First-principles data

1. pristine TiN(100), Mo(CO)6 adsorbed on a full inhibitor layer of benzenethiol (bound by PhSH → C6H5S* + ½ H2; 2.8 per nm²), simulation cell cross-section 1.78 nm²: r2SCAN+rVV10 (remark: not checked against measurements; its electronic state is in doubt) E_ads of the molecule (negative = bound) -0.52 eV